r2SCAN meta-GGA gives HgSnGeO<sub>5</sub> (space group C2/c) a ΔE(VB1–VB2) of 0.01 eV.

r2SCAN meta-GGA predicts that La<sub>2</sub>RhPd<sub>3</sub>Ga<sub>4</sub> (space group P-4m2) has an unscreened free-carrier plasma energy ħω_p of 4.18 eV, a minimum unscreened ħω_p over polarizations of 2.89 eV, a lowest plasmon energy of 12.88 eV, a Q<sub>LSP</sub> (−ε′/ε″) at 633 nm of 0.33, a total solar absorptance of an opaque surface of 36 % and a luminous transmittance of a 10 nm thick film of 32 %.

r2SCAN meta-GGA gives KGe<sub>3</sub>TaO<sub>9</sub> (space group P-6c2) a C<sub>11</sub> of 112 GPa, a C<sub>12</sub> of 21.2 GPa, a C<sub>13</sub> of 55.0 GPa, a C<sub>33</sub> of 178 GPa and a C<sub>44</sub> of 30.8 GPa.

r2SCAN meta-GGA gives KSrF<sub>3</sub> (space group Pnma) an average net Bader charge per K atom of 0.89 e, an average net Bader charge per Sr atom of 1.70 e and an average net Bader charge per F atom of -0.86 e.

r2SCAN meta-GGA predicts that CsAlPH (space group P6<sub>3</sub>mc) has an E_above_hull of 7 meV per atom, an E<sub>coh</sub> of 3.07 eV/atom and a density ρ of 3.39 g/cm^3.

r2SCAN meta-GGA predicts that Ba2Pt4SnAs3 (space group P-4m2) has an average Bader volume of Ba of 23.9 Å^3, an average Bader volume of Pt of 23.3 Å^3, an average Bader volume of Sn of 19.4 Å^3 and an average Bader volume of As of 19.2 Å^3.

r2SCAN meta-GGA predicts that ZrRhSi<sub>3</sub> (space group Cmmm) has a free-carrier plasma frequency of 3.80 eV, an rms electron group velocity at E<sub>F</sub> of 5.43 ×10⁵ m/s, a λ × ρ<sub>0</sub> of 19.8 ×10⁻¹⁶ Ω m², a minimum plasma frequency of 2.40 eV, a largest principal plasma frequency of 4.64 eV and a product of bulk resistivity and mean free path (ρ<sub>0λ</sub>) along the optimal axis of 13.4 ×10⁻¹⁶ Ω m².

r2SCAN+rVV10 gives Cs<sub>3</sub>Te<sub>2</sub>S (space group P-62m) a ΔE(VB1–VB2) of 0.00 eV.

r2SCAN meta-GGA gives K3Ag2Zr4F23 (space group P21/c) an average spin moment per Ag atom including induced moments of 1 Bohr magnetons.

r2SCAN meta-GGA gives RhPdCuGe (space group F-43m) a Rh 4d partial density of states at the Fermi level per eV per Rh atom of 0.99, a Pd 4d partial density of states at the Fermi level per eV per Pd atom of 0.43, a Cu 3d partial density of states at the Fermi level per eV per Cu atom of 0.11, a Ge 4s partial density of states at the Fermi level per eV per Ge atom of 0.045 and a Ge 4p partial density of states at the Fermi level per eV per Ge atom of 0.52.

r2SCAN+rVV10 predicts that LaSb<sub>3</sub>Se<sub>6</sub> (space group P2<sub>1</sub>/m) has an enthalpy of formation of -0.80 eV/atom.

HSE06 hybrid DFT predicts that SrPdGe (space group I4<sub>1</sub>md) has a calculated energy band gap of 0.00 eV.